Computed values

ωB97M-V//r2SCAN+rVV10 predicts that a neutral Sb atom on N's site in clean GaN(11-20) surface (surface supercell of 1.14 nm²) (remark: r2SCAN+rVV10 missed its lab check) has a surface-layer segregation energy relative to the fifth atomic layer (negative if favorable) of -5.96 eV and a segregation energy E(L4) − E(L5) of -0.12 eV. r2SCAN+rVV10 with PBEsol's Born charges and ε∞ gives rutile TiO2 with 1 Sc for Ti and 1 V for Ti in 16 formula units (lowest arrangement found, stress-free, space group Cm, the ideal rutile cell's axes a ≤ b, single domain at 0 K and fixed strain) (remark: this method missed its lab check; the cell is polar, so this may be a frozen ferroelectric's response; undoped rutile TiO2 comes out much too soft) a ⟨ε_s⟩ of 229, a static relative permittivity along the a axis of 217, a static κ along the b axis of 217 and a static k value in the c direction of 254.